DFT results

Formula & Space group & Functional & Remark & net magnetic moment μ [μ_B/atom] \\
\hline
Mg₂VB₆ & R3̄m & DFT (r2SCAN) & - & 0.00 \\
LaRuRhGa₃ & P6̄m2 & DFT (r2SCAN) & - & 0.00 \\
GdPt2Pb & P63/mmc & DFT (r2SCAN) & the magnetic order is undecided & 1.80 \\
KMgAlP₂ & C2/m & LAK & - & 0.00 \\
CuNb2BS2 & P3m1 & DFT (PBE) & - & 0.00 \\
Li₃AlS₃ & P2₁ & r²SCAN+rVV10 & - & 0.00 \\
Li₃GaP₂ & Ibam & DFT (PBE) & - & 0.00 \\
Li9Sm3Zn4 & P4/mmm & DFT (PBEsol) & 4f moments left out & 0.00 \\
Cs₃BiF₆ & R3̄ & DFT (r2SCAN) & - & 0.00 \\
PbSnSe₂ & R3̄m & DFT (r2SCAN) & - & 0.00 \\
Zr₃O₅(SO₄) & P3̄ & r²SCAN+rVV10 & - & 0.00 \\
LiMn₆ZnC₂ & Imm2 & DFT (r2SCAN) & - & 0.00 \\
YInSe₂ & R3̄m & hybrid DFT (HSE06) & - & 0.00 \\
Na₃BeICl₄ & P4/nmm & DFT (PBE) & - & 0.00 \\
Mn2Fe2O5 & Cmcm & r²SCAN+U & - & 0.00 \\
HgZn₂F₆ & Pnnm & DFT (r2SCAN) & - & 0.00 \\
KHfTi₂O₆ & P2₁ & r²SCAN+U & the magnetic order is undecided & 0.00 \\
NbReO₄Cl₄ & Cm & r²SCAN+rVV10 & - & 0.00 \\
Hf₇Ti₂Se & P6̄m2 & DFT (r2SCAN) & - & 0.00 \\
rhombohedral HoOF & - & DFT (r2SCAN) & 4f moments left out & 0.00 \\
SrSn₂Cl₆ & P31m & optB86b-vdW & - & 0.00 \\
Ba₃GeO & Pnma & DFT (PBE) & - & 0.00 \\
Ni₅SnTe₂ & I4/mmm & DFT (PBE) & - & 0.00 \\
Cs₃LaF₆ & P3̄1c & DFT (r2SCAN) & - & 0.00 \\